We ran scalar-relativistic ωB97M-V on an isolated neutral Se–Cs atom pair (head-on approach along the lowest potential curve found, at the stated c.m. energy) (remark: not checked against measurements) and found that its distance of closest approach r0 at E = 1 eV is 2.166 Å, its distance of closest approach r0 at E = 3 eV is 2.045 Å, its distance of closest approach r0 at E = 10 eV is 1.812 Å, its distance of closest approach r0 at E = 30 eV is 1.538 Å, its distance of closest approach r0 at E = 100 eV is 1.221 Å and its distance of closest approach r0 at E = 300 eV is 0.937 Å.
When an isolated neutral Ga–Y atom pair (head-on approach along the lowest potential curve found, at the stated c.m. energy) is calculated with scalar-relativistic ωB97M-V (remark: not checked against measurements), the distance of closest approach r0 at E = 1000 eV is 0.611 Å and the distance of closest approach r0 at E = 3000 eV is 0.4287 Å.